compound; system; theory; remark; Ga 2p chemical shift in binding energy, referenced to the average of all Ga sites in the defect-free film [eV]
amorphous form of Ga2O3; "Ga atom (with a share of the trapped electrons; neighbours O at 1.91, 2.01, 2.01, 2.09 and 2.13 Å; nearest metal Ga at 2.73 Å; 1.72 Å from the defect) at an O vacancy (charge 0; the missing O was bonded to 4 Ga; nearest metals Ga at 1.2 Å, Ga at 1.7 Å, Ga at 2.2 Å, Ga at 2.5 Å and Ga at 3.5 Å)"; LAK ΔSCF on r2SCAN geometries; "not checked against measurements; a learned potential made the glass"; -0.53
amorphous form of InGaZnO4; "Ga atom (with a share of the trapped electrons; neighbours O at 1.89 and 1.95 Å; H at 1.62 Å; nearest metal In at 2.61 Å; 1.59 Å from the defect) at an O vacancy with one H 2.6 Å away (charge -1; as H on metal; the missing O was bonded to 1 In, 1 Ga and 1 Zn; the metals nearest to the vacant site are In at 1.5 Å, Ga at 1.6 Å, Ga at 2.6 Å, Ga at 3.5 Å and Ga at 3.6 Å)"; LAK ΔSCF on r2SCAN geometries; "not checked against measurements; a learned potential made the glass; the structure isn't a minimum in HSE06; metals trap two of the electrons, and in HSE06 such forms are almost never as stable as charge +1; without the cell's charged background, about 0.2 eV higher per unit of positive charge"; -0.62